According to HSE06 on r2SCAN geometries, a Zn atom (bonded to 4 O; 3.24 Å from the defect) at an O vacancy holding one H (charge -1; as H on metal; the missing O was bonded to 3 In and 1 Ga; nearest metals Zn at 1.4 Å, In at 1.8 Å, In at 2.3 Å, Ga at 3.0 Å and Ga at 3.5 Å) in underdense amorphous InGaZnO4 of density 5.53 g/cm³ (remark: such values missed their lab check; a learned potential made the glass; metals trap two of the electrons, and in HSE06 such forms are almost never as stable as charge +1; includes a lasting rearrangement of the glass) has a ⁶⁷Zn quadrupolar coupling constant C_Q of -23.0 MHz.